{"formula": "Na2MgH4", "sg": "I4/mmm", "xc": "r2SCAN+rVV10", "crystallographic density Dx [g cm⁻³]": 1.45, "signed distance to the hull of all other phases (positive above) [meV/atom]": 18, "cohesion energy [eV per atom]": 2.21}
{"formula": "Ga2GeSe", "sg": "I-42d", "xc": "DFT (PBEsol)", "crystallographic density Dx [g cm⁻³]": 5.12, "signed distance to the hull of all other phases (positive above) [meV/atom]": 13}
{"formula": "Mg₄TeSe₂S", "sg": "I4̄2m", "xc": "r2SCAN meta-GGA", "crystallographic density Dx [g cm⁻³]": 3.19, "signed distance to the hull of all other phases (positive above) [meV/atom]": 27, "cohesion energy [eV per atom]": 3.53}
{"formula": "Mg3Se2S", "sg": "P-3m1", "xc": "r2SCAN meta-GGA", "crystallographic density Dx [g cm⁻³]": 3.73, "signed distance to the hull of all other phases (positive above) [meV/atom]": 19, "cohesion energy [eV per atom]": 3.71}
{"formula": "LiRbTe", "sg": "P4/nmm", "xc": "r2SCAN+rVV10", "crystallographic density Dx [g cm⁻³]": 3.83, "signed distance to the hull of all other phases (positive above) [meV/atom]": -65, "cohesion energy [eV per atom]": 2.90}
{"formula": "LaUN2", "sg": "R-3m", "xc": "r2SCAN meta-GGA", "crystallographic density Dx [g cm⁻³]": 10.31, "signed distance to the hull of all other phases (positive above) [meV/atom]": -6, "cohesion energy [eV per atom]": 6.33, "electronic density of states at the Fermi level N(EF) [per eV per atom]": 0.43}
{"formula": "ZrBa₂S₄", "sg": "I4/mmm", "xc": "r2SCAN meta-GGA", "crystallographic density Dx [g cm⁻³]": 4.18, "signed distance to the hull of all other phases (positive above) [meV/atom]": -3, "cohesion energy [eV per atom]": 5.31}
{"formula": "InSm₄S₂", "sg": "Cmcm", "xc": "r2SCAN+rVV10", "crystallographic density Dx [g cm⁻³]": 6.94, "signed distance to the hull of all other phases (positive above) [meV/atom]": 4, "electronic density of states at the Fermi level N(EF) [per eV per atom]": 0.57}
{"formula": "InLa₄", "sg": "I4/m", "xc": "r2SCAN meta-GGA", "crystallographic density Dx [g cm⁻³]": 6.69, "signed distance to the hull of all other phases (positive above) [meV/atom]": 25, "cohesion energy [eV per atom]": 3.91, "electronic density of states at the Fermi level N(EF) [per eV per atom]": 1.14}
{"formula": "chalcopyrite CdGeP2", "sg": "I-42d", "xc": "r2SCAN meta-GGA", "crystallographic density Dx [g cm⁻³]": 4.56, "signed distance to the hull of all other phases (positive above) [meV/atom]": -18, "cohesion energy [eV per atom]": 3.10, "observed": "density 4.618 g/cm³ (chalcopyrite, X-ray)"}
{"formula": "AlFeSi₂", "sg": "Cmcm", "xc": "r2SCAN meta-GGA", "crystallographic density Dx [g cm⁻³]": 4.50, "signed distance to the hull of all other phases (positive above) [meV/atom]": 66, "cohesion energy [eV per atom]": 4.56, "electronic density of states at the Fermi level N(EF) [per eV per atom]": 0.37}
{"formula": "MgRbBO₃", "sg": "P2₁3", "xc": "r2SCAN meta-GGA", "crystallographic density Dx [g cm⁻³]": 3.36, "signed distance to the hull of all other phases (positive above) [meV/atom]": -1, "cohesion energy [eV per atom]": 5.48}